Simulation summary

4H-CSi, C-H pair (C_Si–H_i), at the k site of Si, total magnetic moment 1 μ_B for q = 0 and 0 μ_B for q = -1 by DD-r2SCAN → transition level above valence band (0/-1) 2.80 eV, transition level below conduction band (0/-1) 0.71 eV
hafnium oxide (HfO2) (P42/nmc, No. 137), substitutional Sc impurity at the Hf site (Sc_Hf) by DD-RSH-CAM (remark: less sure for a partly filled d or f shell; this method missed its lab check) → transition level above valence band (+1/-1) 2.13 eV, transition level below conduction band (+1/-1) 5.18 eV
2H-MoS2 (P63/mmc, No. 194), W in an interstitial position (W_i) by DD-RSH-CAM (remark: a lower state may be missing; spin-orbit coupling matters here, and is left out; less sure for a partly filled d or f shell; a charge may not be stable; this method missed its lab check) → transition level above valence band (-1/-2) 1.32 eV, transition level below conduction band (-1/-2) 0.14 eV
diamond cubic Si (Fd-3m, No. 227), Os in an interstitial position (Os_i), most favourable atomic arrangement for each defect charge by DD-r2SCAN → transition level above valence band (0/-1) 1.06 eV, pressure coefficient of the transition level's height above the valence band (0/-1) -17 meV/GPa, pressure coefficient of the transition level's depth below the conduction band (0/-1) 0 meV/GPa [experiment: Si (Fd-3m): defect level below the conduction band 0.22 eV (for Os, acceptor, interstitial (uncertain))]